the gas-phase dissociation InMe(OH)2 → InMe(OH) + OH | B2GP-PLYP-D3(BJ)//ωB97X-D3(BJ) (remark: not checked against measurements) | bond dissociation energy at 0 K 3.71 eV
HfCl₃ → HfCl₂ + Cl (gas phase) | PBE0-D3(BJ)//ωB97X-D3(BJ) (remark: not checked against measurements) | bond dissociation energy at 0 K 5.24 eV
NiCl₂(PH₃) → NiCl(PH₃) + Cl (gas phase) | PBE0-D3(BJ)//ωB97X-D3(BJ) (remark: not checked against measurements; the double hybrid and the other functionals disagree) | bond dissociation energy at 0 K 2.95 eV
InH₂(PH₃) → InH(PH₃) + H (gas phase) | ωB97M-V//ωB97X-D3(BJ) (remark: not checked against measurements) | bond dissociation energy at 0 K 1.59 eV
gas-phase dissociation GaMe2(iPr) → GaMe2 + iPr | B2GP-PLYP-D3(BJ)//ωB97X-D3(BJ) (remark: not checked against measurements) | bond dissociation energy at 0 K 2.80 eV
gas-phase dissociation AsH(tBu) → As(tBu) + H | r²SCAN-D4//ωB97X-D3(BJ) (remark: not checked against measurements) | bond dissociation energy at 0 K 2.91 eV
gas-phase dissociation VCl3(SMe) → VCl3 + SMe | ωB97M-V//ωB97X-D3(BJ) (remark: not checked against measurements) | bond dissociation energy at 0 K 2.01 eV
gas-phase dissociation MoO2Cl2(py) → MoO2Cl(py) + Cl, py: pyridine | B2GP-PLYP-D3(BJ)//ωB97X-D3(BJ) (remark: not checked against measurements) | bond dissociation energy at 0 K 3.52 eV
CH₃–CH₃ bond cleavage in gas-phase C₂H₆, parent molecule: ethane | ωB97M-V//ωB97X-D3(BJ) (remark: not checked against measurements) | bond dissociation energy at 0 K 3.84 eV
the gas-phase dissociation TaF4(NHtBu) → TaF3(NHtBu) + F | B2GP-PLYP-D3(BJ)//ωB97X-D3(BJ) (remark: not checked against measurements) | bond dissociation energy at 0 K 6.22 eV
ZrF₂(OH) + OH dissociation channel of the isolated ZrF₂(OH)₂ molecule | PBE0-D3(BJ)//ωB97X-D3(BJ) (remark: not checked against measurements) | bond dissociation energy at 0 K 5.33 eV
Ti–S bond in gas-phase TiS | B2GP-PLYP-D3(BJ)//ωB97X-D3(BJ) (remark: not checked against measurements; a ground state's spin is unsure) | bond dissociation energy at 0 K 4.51 eV
MoSF → MoF + S (gas phase) | B2GP-PLYP-D3(BJ)//ωB97X-D3(BJ) (remark: not checked against measurements) | bond dissociation energy at 0 K 4.67 eV
gas-phase dissociation HfMeF3 → HfMeF2 + F | ωB97M-V//ωB97X-D3(BJ) (remark: not checked against measurements) | bond dissociation energy at 0 K 7.13 eV
gas-phase dissociation Mo(EtCp)(CO)2(NO) → Mo(EtCp)(CO)(NO) + CO | r²SCAN-D4//ωB97X-D3(BJ) (remark: not checked against measurements) | bond dissociation energy at 0 K 2.41 eV
the gas-phase dissociation ScH(NHMe)2 → Sc(NHMe)2 + H | B2GP-PLYP-D3(BJ)//ωB97X-D3(BJ) (remark: not checked against measurements) | bond dissociation energy at 0 K 3.10 eV
SiF(OH)₂ → Si(OH)₂ + F (gas phase) | ωB97M-V//ωB97X-D3(BJ) (remark: not checked against measurements) | bond dissociation energy at 0 K 4.36 eV
Os–H bond in gas-phase OsH | CCSD(T)//ωB97X-D3(BJ) (remark: not checked against measurements) | bond dissociation energy at 0 K 2.49 eV
the gas-phase dissociation In(O)Me → InMe + O | PBE0-D3(BJ)//ωB97X-D3(BJ) (remark: not checked against measurements) | bond dissociation energy at 0 K 3.29 eV
HfH₂Cl → HfHCl + H (gas phase) | B2GP-PLYP-D3(BJ)//ωB97X-D3(BJ) (remark: not checked against measurements) | bond dissociation energy at 0 K 3.12 eV
gas-phase dissociation Mo(NtBu)H2 → MoH2 + NtBu | r²SCAN-D4//ωB97X-D3(BJ) (remark: not checked against measurements) | bond dissociation energy at 0 K 4.31 eV
the gas-phase dissociation SiH2BrI → SiHBrI + H | CCSD(T)//ωB97X-D3(BJ) (remark: not checked against measurements) | bond dissociation energy at 0 K 3.75 eV
TiCl₄(PH₃) → TiCl₃(PH₃) + Cl (gas phase) | B2GP-PLYP-D3(BJ)//ωB97X-D3(BJ) (remark: not checked against measurements) | bond dissociation energy at 0 K 3.48 eV
the gas-phase dissociation SiCl3(OH) → SiCl2(OH) + Cl | r²SCAN-D4//ωB97X-D3(BJ) (remark: not checked against measurements) | bond dissociation energy at 0 K 4.66 eV
OH–OH bond cleavage in gas-phase H₂O₂, parent molecule: hydrogen peroxide | PBE0-D3(BJ)//ωB97X-D3(BJ) (remark: not checked against measurements) | bond dissociation energy at 0 K 1.98 eV
MoF₃(NH₂) → MoF₂(NH₂) + F (gas phase) | ωB97M-V//ωB97X-D3(BJ) (remark: not checked against measurements) | bond dissociation energy at 0 K 4.57 eV
gas-phase dissociation AlMe2I → AlMeI + CH3 | CCSD(T)//ωB97X-D3(BJ) (remark: not checked against measurements) | bond dissociation energy at 0 K 3.49 eV
the gas-phase dissociation WFCl3 → WCl3 + F | r²SCAN-D4//ωB97X-D3(BJ) (remark: not checked against measurements) | bond dissociation energy at 0 K 5.25 eV
gas-phase dissociation In(SiMe3)Cl2 → InCl2 + SiMe3 | B2GP-PLYP-D3(BJ)//ωB97X-D3(BJ) (remark: not checked against measurements) | bond dissociation energy at 0 K 2.89 eV
CrBr₂ → CrBr + Br (gas phase) | CCSD(T)//ωB97X-D3(BJ) (remark: not checked against measurements) | bond dissociation energy at 0 K 3.28 eV
IrI(CO) → Ir(CO) + I (gas phase) | B2GP-PLYP-D3(BJ)//ωB97X-D3(BJ) (remark: not checked against measurements; a ground state's spin is unsure) | bond dissociation energy at 0 K 2.22 eV
gas-phase dissociation SeCl(OMe) → SeCl + OCH3 | PBE0-D3(BJ)//ωB97X-D3(BJ) (remark: not checked against measurements) | bond dissociation energy at 0 K 2.19 eV